Computed values

(0001)-oriented wurtzite-phase ZnO, surface-hydroxylated to 5.6 bridging OH groups/nm², Mo atom (bonded to 2 O and 2 Cl, and to O of the surface) of intact adsorbed MoO2Cl2, θ = 0.92 nm⁻² / HSE06 ΔSCF on r²SCAN+rVV10 geometries (remark: its lab check passed, but had no case like this; the slab has an unscreened polarization field; partly dissociated, with a bond stretched by over 18%; the slab's own field lowers the top's lines by roughly 0.2 eV against the substrate's; its calibration, in a metal, may not carry over; a bond of the surface opens; less sure, as electrons probably drifted into a level that the hole pulls down; functionals disagree widely; less sure for a transition metal in a compound) / molybdenum 3d5/2 ionisation energy referred to the adsorbate-free surface's vacuum level after calibration against a single measured line: 236.22 eV